Calculated properties

At the CCSD(T)//PBE0-D3(BJ) level, the gas-phase reaction BCl3(CO) → BCl3 + CO shows a bond dissociation enthalpy, ΔH_298 of -21.9 kJ/mol.
At the ωB97M(2)//PBE0-D3(BJ) level, the gas-phase reaction BH2(NCO) → BH2 + NCO (remark: not checked against measurements) shows a bond dissociation enthalpy, ΔH_298 of 578.5 kJ/mol.
According to PBE0-D3(BJ), the gas-phase reaction SiCl3(NEtMe) → SiCl2(NEtMe) + Cl has a bond dissociation enthalpy, ΔH_298 of 449.2 kJ/mol and an entropy of reaction, ΔS_rxn (T = 298 K, P = 1 bar) of 142 J/(mol K).
At the ωB97M(2)//PBE0-D3(BJ) level, the gas-phase reaction MoF5 → MoF4 + F shows a bond dissociation enthalpy, ΔH_298 of 395.7 kJ/mol.
At the CCSD(T)//PBE0-D3(BJ) level, the gas-phase reaction RuCpH(CO)2 → RuCpH(CO) + CO shows a bond dissociation enthalpy, ΔH_298 of 240.8 kJ/mol.
According to r2SCAN-D4//PBE0-D3(BJ), the gas-phase reaction BCl2(OH) → BCl2 + OH (remark: not checked against measurements) has a bond dissociation enthalpy, ΔH_298 of 589.4 kJ/mol.
According to ωB97M-V//PBE0-D3(BJ), the gas-phase reaction AsEt2 → AsEt + Et has a bond dissociation enthalpy, ΔH_298 of 239.8 kJ/mol, a ΔrG (298 K, 1 bar) of 184 kJ/mol, a ΔrG (500 K, 1 bar) of 144 kJ/mol and a ΔrG (700 K, 1 bar) of 105 kJ/mol.
According to r2SCAN-D4//PBE0-D3(BJ), the gas-phase reaction Sn(tBu)(NMe2)3 → Sn(tBu)(NMe2)2 + NMe2 (remark: not checked against measurements) has a bond dissociation enthalpy, ΔH_298 of 195.6 kJ/mol.
According to PBE0-D3(BJ), the gas-phase reaction Ru(CO)3(tBu-dad) → Ru(CO)3 + tBu-dad (tBu-dad: 1,4-di-tert-butyl-1,4-diazabutadiene) (remark: not checked against measurements) has a bond dissociation enthalpy, ΔH_298 of 267.0 kJ/mol and an entropy of reaction, ΔS_rxn (T = 298 K, P = 1 bar) of 227 J/(mol K).
According to CCSD(T)//PBE0-D3(BJ), the gas-phase reaction InH2(OEt) → InH2 + OEt (remark: not checked against measurements) has a bond dissociation enthalpy, ΔH_298 of 336.1 kJ/mol.
According to CCSD(T)//PBE0-D3(BJ), the gas-phase reaction ZrCp2Cl2 → ZrCp2Cl + Cl (remark: not checked against measurements) has a bond dissociation enthalpy, ΔH_298 of 422.2 kJ/mol.
According to ωB97M-V//PBE0-D3(BJ), the gas-phase reaction SeMe(NH2) → SeMe + NH2 (remark: not checked against measurements) has a bond dissociation enthalpy, ΔH_298 of 237.5 kJ/mol, a ΔrG (298 K, 1 bar) of 193 kJ/mol, a ΔrG (500 K, 1 bar) of 163 kJ/mol and a ΔrG (700 K, 1 bar) of 133 kJ/mol.
At the CCSD(T)//PBE0-D3(BJ) level, the gas-phase reaction Ti(OMe)4(thf) → Ti(OMe)4 + THF (thf: tetrahydrofuran) (remark: not checked against measurements) shows a bond dissociation enthalpy, ΔH_298 of 52.8 kJ/mol.
According to CCSD(T)//PBE0-D3(BJ), the gas-phase reaction SiCl2(SMe2) → SiCl2 + Me2S (remark: not checked against measurements) has a bond dissociation enthalpy, ΔH_298 of 67.5 kJ/mol.
According to PBE0-D3(BJ), the gas-phase reaction AlCl2(hfac) → AlCl2 + hfac (hfac: hexafluoroacetylacetonato) (remark: not checked against measurements) has a bond dissociation enthalpy, ΔH_298 of 558.2 kJ/mol and an entropy of reaction, ΔS_rxn (T = 298 K, P = 1 bar) of 221 J/(mol K).
At the r2SCAN-D4//PBE0-D3(BJ) level, the gas-phase reaction Ti(CF3)(NMe2)3 → Ti(CF3)(NMe2)2 + NMe2 (remark: not checked against measurements; a species has a lower, rearranged form) shows a bond dissociation enthalpy, ΔH_298 of 351.1 kJ/mol.
At the ωB97M-V//PBE0-D3(BJ) level, the gas-phase reaction LaCl2(NEt2) → LaCl2 + NEt2 (remark: not checked against measurements) shows a bond dissociation enthalpy, ΔH_298 of 372.1 kJ/mol, a ΔrG (298 K, 1 bar) of 322 kJ/mol, a ΔrG (500 K, 1 bar) of 285 kJ/mol and a ΔrG (700 K, 1 bar) of 249 kJ/mol.
At the ωB97M(2)//PBE0-D3(BJ) level, the gas-phase reaction ZnCp2 → ZnCp + Cp (remark: not checked against measurements) shows a bond dissociation enthalpy, ΔH_298 of 253.9 kJ/mol.
According to PBE0-D3(BJ), the gas-phase reaction Zr(NMe2)4(thf) → Zr(NMe2)4 + THF (thf: tetrahydrofuran) (remark: not checked against measurements) has a bond dissociation enthalpy, ΔH_298 of 46.6 kJ/mol and an entropy of reaction, ΔS_rxn (T = 298 K, P = 1 bar) of 186 J/(mol K).
According to CCSD(T)//PBE0-D3(BJ), the gas-phase reaction WHF5 → WF5 + H (remark: not checked against measurements) has a bond dissociation enthalpy, ΔH_298 of 202.2 kJ/mol.
According to ωB97M(2)//PBE0-D3(BJ), the gas-phase reaction B(SMe)3 → B(SMe)2 + SMe (remark: not checked against measurements) has a bond dissociation enthalpy, ΔH_298 of 417.7 kJ/mol.
At the r2SCAN-D4//PBE0-D3(BJ) level, the gas-phase reaction ScI2 → ScI + I (remark: not checked against measurements; a ground state's spin is unsure) shows a bond dissociation enthalpy, ΔH_298 of 359.9 kJ/mol.
According to CCSD(T)//PBE0-D3(BJ), the gas-phase reaction Ge(OH)3 → Ge(OH)2 + OH (remark: not checked against measurements) has a bond dissociation enthalpy, ΔH_298 of 193.2 kJ/mol.
According to ωB97M-V//PBE0-D3(BJ), the gas-phase reaction GeMe3(CF3) → GeMe2(CF3) + Me has a bond dissociation enthalpy, ΔH_298 of 341.8 kJ/mol, a ΔrG (298 K, 1 bar) of 291 kJ/mol, a ΔrG (500 K, 1 bar) of 255 kJ/mol and a ΔrG (700 K, 1 bar) of 221 kJ/mol.
At the CCSD(T)//PBE0-D3(BJ) level, the gas-phase reaction Sn(OiPr)2 → Sn(OiPr) + OiPr (remark: not checked against measurements) shows a bond dissociation enthalpy, ΔH_298 of 356.2 kJ/mol.
At the PBE0-D3(BJ) level, the gas-phase reaction LaCp2(NEt2) → LaCp2 + NEt2 (remark: not checked against measurements) shows a bond dissociation enthalpy, ΔH_298 of 325.7 kJ/mol and an entropy of reaction, ΔS_rxn (T = 298 K, P = 1 bar) of 177 J/(mol K).
According to CCSD(T)//PBE0-D3(BJ), the gas-phase reaction NbO(OEt)3 → NbO(OEt)2 + OEt (remark: not checked against measurements) has a bond dissociation enthalpy, ΔH_298 of 452.7 kJ/mol.
According to ωB97M-V//PBE0-D3(BJ), the gas-phase reaction Ca(tfac)2 → Ca(tfac) + tfac (tfac: trifluoroacetylacetonato) (remark: not checked against measurements) has a bond dissociation enthalpy, ΔH_298 of 538.0 kJ/mol, a ΔrG (298 K, 1 bar) of 478 kJ/mol, a ΔrG (500 K, 1 bar) of 434 kJ/mol and a ΔrG (700 K, 1 bar) of 390 kJ/mol.
According to ωB97M(2)//PBE0-D3(BJ), the gas-phase reaction MoCl5(CO) → MoCl5 + CO (remark: this method missed its lab check) has a bond dissociation enthalpy, ΔH_298 of 30.9 kJ/mol.
According to PBE0-D3(BJ), the gas-phase reaction SnCl2(NMe3) → SnCl2 + NMe3 (remark: not checked against measurements) has a bond dissociation enthalpy, ΔH_298 of 109.3 kJ/mol and an entropy of reaction, ΔS_rxn (T = 298 K, P = 1 bar) of 163 J/(mol K).
According to PBE0-D3(BJ), the gas-phase reaction Ni(guan)2 → Ni(guan) + guan (guan: N,N'-diisopropyl-2-dimethylamidoguanidinato) (remark: not checked against measurements; a ground state's spin is unsure) has a bond dissociation enthalpy, ΔH_298 of 351.0 kJ/mol and an entropy of reaction, ΔS_rxn (T = 298 K, P = 1 bar) of 254 J/(mol K).
At the ωB97M-V//PBE0-D3(BJ) level, the gas-phase reaction Zn(iPr)Cl → ZnCl + iPr (remark: this method missed its lab check) shows a bond dissociation enthalpy, ΔH_298 of 268.2 kJ/mol, a ΔrG (298 K, 1 bar) of 217 kJ/mol, a ΔrG (500 K, 1 bar) of 181 kJ/mol and a ΔrG (700 K, 1 bar) of 146 kJ/mol.